Computed values

compound; space group; method; result; lab value
LiFePO4 (lithium ferrophosphate); #62; r2SCAN+U; theoretical least direct gap 3.46 eV; -
Li4CaSi2S2; #164; HSE06; theoretical least direct gap 2.38 eV; -
Ag2MgSiS4; I-42m; HSE06; theoretical least direct gap 2.73 eV; -
W3O8(SO4); P21/c; HSE06+D3; "theoretical least direct gap 2.50 eV; theoretical band gap with spin-orbit coupling 2.42 eV; density 6.32 g/cm³; energy above competing phases 27 meV/atom"; -
LBO (LBO); -; HSE06; theoretical least direct gap 8.35 eV; band gap = 7.78 eV (298 K, direct)
Y2(CN2)3 (yttrium cyanamide); #167; HSE06; theoretical least direct gap 5.32 eV; -
TlNbO4; #13; HSE06; theoretical least direct gap 3.68 eV; -
TlBa2TaNb2O10; Cmcm; r2SCAN; theoretical least direct gap 1.38 eV; -
B2CS; #26; HSE06; theoretical least direct gap 3.25 eV; -
Ba4TiTe2O12; #166; HSE06; "theoretical least direct gap 3.66 eV; theoretical band gap with spin-orbit coupling 3.51 eV"; -
paraelectric LN; #167; HSE06; "theoretical least direct gap 4.05 eV; theoretical band gap with spin-orbit coupling 3.94 eV"; "LiNbO3 (R3c): smallest direct gap = 4.3 eV (single crystal, 298 K, direct transition); LiNbO3 (ferroelectric, R3c): optical gap = 3.78 eV (direct, optical absorption)"
Ba4HfO6; #167; PBEsol; theoretical least direct gap 3.13 eV; -
Ca8Sb2Te5; #63; HSE06; theoretical least direct gap 1.76 eV; -
Ba2Sr2Cu2MgScO5TeSeF; #129; HSE06+D3; "theoretical least direct gap 2.46 eV; theoretical band gap with spin-orbit coupling 2.29 eV; energy above competing phases 45 meV/atom"; -
Hf2WO6F2; #35; HSE06; "theoretical least direct gap 3.58 eV; theoretical band gap with spin-orbit coupling 3.54 eV"; -
Ba2TaP3; #63; HSE06; theoretical least direct gap 0.53 eV; -